## Y7LuAsP3Te4 (space group C2/m, No. 12), far pair
HSE12 results
density of electronic states g(E) within roughly 0.4 eV on either side of the Fermi level: 0.287 states/eV per atom

## Sr4Nb3O10 (strontium niobium oxide) (space group I4/mmm, No. 139), neutral missing strontium atom (V_Sr) (12-fold site), 34-atom cell
DFT-PBEsol results
density of electronic states g(E) within roughly 0.4 eV on either side of the Fermi level: 0.206 states/eV per atom